Compound & Symmetry & Functional & Result & lab value \\
\hline
Gd2TiO5 & Pnma & r2SCAN shifted to the HSE06 gap & long-wavelength limit of the optical refractive index n∞ 2.01; high-frequency dielectric constant 4.05; refractive index n (λ = 589 nm) 2.05; double refraction at long wavelengths 0.016; birefringence value (Δn) at λ = 589 nm 0.017; νd 37 & - \\
LiInSe₂ & No. 166 & r2SCAN shifted to the HSE06 gap & long-wavelength limit of the optical refractive index n∞ 2.71; high-frequency dielectric constant 7.34; refractive index n (λ = 589 nm) 2.97; double refraction at long wavelengths 0.067; birefringence value (Δn) at λ = 589 nm 0.079; absorption threshold for vertical transitions at α = 1 μm⁻¹ 2.58 eV & LiInSe2 (Pna21): refractive index 2.2913 (single crystal, at 2000 nm, middle principal value, as-grown crystal, n_Y) \\